[r²SCAN+rVV10] MgHg2Se2S in No. 36, (1 1 0) facet: surface energy = 0.36 J/m2
[r2SCAN meta-GGA] PdAl4F15 in C2/c: volume = 11.0 Å³/atom
[r²SCAN+rVV10] Rb2CaSnO4 in No. 82: net moment = 0.00 μB/atom
[DFT (PBEsol)] CaScSb in No. 129 (remark: the magnetic order is undecided): net moment = 0.16 μB/atom
[r2SCAN meta-GGA] Re2FeNi12Ir8B6 in No. 225, (1 1 1) facet (remark: on the ReB3 side of (111), O next to Re, H to Ir): energy of H2O's fragments side by side in r2SCAN = -1.34 eV
[r²SCAN+U] MnFeRhSb2(PO4)6 in No. 146: shear modulus = 51 GPa, Young's modulus = 126 GPa
[r2SCAN meta-GGA] Hf3Pt2CuInSn2 in P3m1, neutral Cu vacancy, Cu-rich: defect formation energy = 2.21 eV
[RPBE against the same mixture relaxed again] TiMoAl2Si2 in F222, compare: mixture: energy in RPBE above the mixture of its competing phases = 95 meV per atom